Simulation summary

Q: What does BEEF-vdW, on RPBE's structures give for the (001) surface plane of orthorhombic Ca₂Rh₃As₃ (space group Immm, no. 71)?
A: The ΔE_CO* (BEEF-vdW) is -0.81 eV.

Q: What does PBEsol give for the (202̄1) surface plane of D019 WIr₃?
A: The γ_surf is 3.37 J/m².

Q: What does HSE06 give for monoclinic Ca₁₁Fe₂N₁₀ (space group Cm, no. 8)?
A: The calculated smallest valence-to-conduction band separation at the same k-point is 1.60 eV.

Task: estimate the r2SCAN result for rhombohedral Hf₄C₃ (space group R3̄m, no. 166).
Answer: compression modulus 183 GPa

Q: What does r2SCAN give for YRh2Ge2 (space group I4/mmm)?
A: The elastic shear modulus is 71 GPa and the tensile modulus is 184 GPa.

Q: What does r2SCAN give for orthorhombic Sc₃AlSi₂ (space group Cmcm, no. 63)?
A: The E_form is -0.73 eV atom⁻¹.

Q: What does r2SCAN+rVV10 give for BeGeAsP (space group Cc)?
A: The volume per atom is 18.4 Å³ per atom.

Q: What does r2SCAN give for rhombohedral K₃MnCrO₈ (space group R3m, no. 160)?
A: The total magnetic moment per atom is 0.00 μB/atom.

Task: estimate the r2SCAN result for the (023) surface plane of orthorhombic MoCr₂C (space group Cmcm, no. 63) (spin-paired calculation).
Answer: work function 4.62 eV

Task: estimate the r2SCAN+rVV10 result for cubic potassium aluminate.
Answer: calculated density 2.58 g cm⁻³, energy relative to competing phases 90 meV atom⁻¹ and energy of cohesion 5.35 eV atom⁻¹

Task: estimate the r2SCAN result for monoclinic Co₂₃Rh₂₄PtAs₂₄ (space group Pm, no. 6).
Answer: calculated density 10.29 g cm⁻³, energy relative to competing phases 126 meV atom⁻¹, energy of cohesion 4.61 eV atom⁻¹ and density of states at the Fermi energy 0.54 per eV per atom

Q: What does r2SCAN+rVV10 give for Na2Sn3I8 (space group C2/m)?
A: The compression modulus is 17 GPa.